amorphous Hf₀.₅₆La₀.₂₇Si₀.₁₇O₁.₈₆₅ by r2SCAN with HSE06's shift (remark: a learned potential made the glass) => computed Tauc gap 5.61 eV, refractive index at 633 nm 1.993